At the r²SCAN+U level, grattarolaite (Fe$_{3}$O$_{3}$(PO$_{4}$)) (at 300 K) shows a frequency ω at which the normalized cumulative κ$_{L}$ of 100 nm grains reaches 50% of 84 cm-1 and a frequency ω at which the normalized cumulative κ$_{L}$ of 100 nm grains reaches 90% of 239 cm-1.